Computed values

hydroxylated wurtzite ZnO(0001) (5.6 bridging OH/nm²), Zn atom (in C2H5OZn; bonded to O, and to 2 O of the surface) of the adsorbed product of the step O-ZnEt* + H2O2 → O-Zn(OEt)* + H2O (earlier: ZnEt2 binds at O-H and loses Et as C2H6), adsorption density 0.92 nm⁻² / r²SCAN ΔSCF on r²SCAN+rVV10 geometries (remark: its lab check passed, but had no case like this; the slab has an unscreened polarization field; the slab's own field lowers the top's lines by roughly 0.2 eV against the substrate's; its calibration, in a metal, may not carry over; the product may have lower forms) / Zn 2p3/2 binding energy (referenced to the vacuum level of the adsorbate-free surface, calibrated to one measured line) 1024.49 eV